LDA (VWN)+SOC run on potassium lutetium sulfide (KLuS2) (R-3m, rhombohedral) finished: mean electron effective mass = 0.49 electron masses
DFT (PBE) run on ordered PbHf0.5Ti0.5S3 (Pmm2, orthorhombic), at 2 gigapascals (remark: doubtful) finished: mean electron effective mass = 0.47 electron masses